First-principles data

Task: estimate the DFT-r2SCAN result for PdAu5Cu8 (Cmmm, no. 65).
Answer: mean nearest-neighbour (NN) distance of palladium for a coordination number of 13 2.745 Å